## Ce2ZrO6 (space group P-3m1)
DFT-LDA results
remark: doubtful: it includes the strain energy of another functional's geometry
formation energy from the elements: -3.76 eV per atom

## MgAuP (space group P63/mmc)
r2SCAN meta-GGA results
formation energy from the elements: -0.32 eV per atom

## TiZrCN (space group P4mm)
SCAN results
formation energy from the elements: -1.48 eV per atom

## Ti2VPt (space group Ama2)
HSE06 hybrid DFT results
formation energy from the elements: -0.67 eV per atom

## KInPo (space group P21/m)
r2SCAN meta-GGA results
formation energy from the elements: -0.72 eV per atom

## PdNiCu3 (space group C2/c)
MACE-MPA-0 (machine-learned potential) results
formation energy from the elements: -0.02 eV per atom

## Zr3NbMn4 (space group Pmmm)
DFT (PBEsol) results
formation energy from the elements: -0.09 eV per atom

## MoWAl6 (space group C2/m)
DFT (PBEsol) results
formation energy from the elements: -0.18 eV per atom